* strontium magnesium selenide SrMgSe2 in R-3m: vdW-DF3-opt1 (remark: without LO-TO splitting) ω_max(Γ) 251 1/cm
* tin disulfide in Fd-3m: MACE-MPA-0 (machine-learned potential) cell volume per atom 23.8 Å3/atom
* ordered In0.2Al0.8P in R3m, on the lattice of InGa4P5: r²SCAN mean nearest-neighbour (NN) spacing 2.376 Å, mean bond length between the Al site and its 4 nearest neighbours 2.380 Å
* sodium cadmium chloride Na2CdCl4 in Cmmm, on the lattice of Na2MgCl4: r²SCAN wavenumber of the lowest-lying optical phonon at the Brillouin zone centre (negative if imaginary) 68.21 1/cm, ε_∞ (isotropic average) 2.666, isotropically averaged refractive index n(λ → ∞) 1.633
* intermetallic TaRuRh2 in P4/mmm: GGA-PBEsol K_0 298 GPa
* cobalt hafnium silicide Co2HfSi2 in I4/mmm, at 6 GPa: PET-OMAD-S (machine-learned potential) (remark: without LO-TO splitting) ω_max(Γ) 560 1/cm
* HfNb2TiC4 in P2/m: HSEsol D(E) averaged from about 0.2 eV below to about 0.2 eV above E_F 0.252 states/eV per atom
* GaTlSSe in C2/m: HSE06 computed minimum direct energy gap 1.468 eV